cubic Si (Fd$\bar{3}$m), full screw dislocation, Burgers vector 1/2⟨110⟩, line along ⟨110⟩, core structure: glide set, reconstructed with a double period, dipole array with cores 19 Å apart; DFT-r2SCAN (remark: not checked against measurements); shortest Si-Si bond length at the dislocation core: 2.29 Å; maximum Si–Si bond length at the dislocation core: 2.52 Å